(2 1 1) cubic perovskite caesium cadmium bromide surface by r²SCAN+rVV10 => surface energy 0.28 J m⁻²
rubidium vanadium tungsten oxide (RbVWO6) (space group Cc) by r2SCAN => density 5.29 g/cc, E_hull (compound itself excluded from the hull) 4 meV per atom, cohesive energy 5.82 eV atom⁻¹
V2Mo (space group I4/mmm), (105) surface by r2SCAN => vacuum work function 4.32 eV
ordered HgAs0.5P1.5 (space group P2_1) by r²SCAN+rVV10 => density 6.65 g/cc, E_hull (compound itself excluded from the hull) 26 meV per atom, cohesive energy 2.50 eV atom⁻¹